Compound, Symmetry, Case, Theory, Valence band maximum below the vacuum level [eV]
lutetium(III) fluoride (LuF3), P-3m1, "(11-20) surface, 3.9 Å film", PW91, 9.07
SSb6Te8, C2/m, "2D sheet, 2 layers", DFT (LDA), 4.84
LaLuO6Y2 (010) surface, Cm, 5.5 Å film, DFT-PBEsol, 3.96
diarsenic triselenide (As2Se3), P2_1/c, "2D sheet, 1 layer", PBE+D3(BJ), 5.24